Calculated properties

Compound  Method  Remark  Ni-C bond length in the transition state (breaking bond) [Å]  Imaginary frequency of the transition state (magnitude, rigid slab) [cm-1]  net atomic Bader charges summed over the adsorbate in the transition state [e]  ZPE correction to the forward barrier [eV]
reaction Ni(CH2CHCH2)(Cp)* → Ni(CH2CHCH2)* + (Cp)* on Al/Ni-terminated NiAl(110)  rev-vdW-DF2  the saddle is mainly another motion than the bond's breaking  2.04  51  -0.60  -0.16
Ni(CH2CHCH2)(a) → Ni(a) + CH2CHCH2(a) on the NiSi2(111) surface terminated by Si  rev-vdW-DF2  the saddle is mainly another motion than the bond's breaking  2.02  19  -0.58  -0.02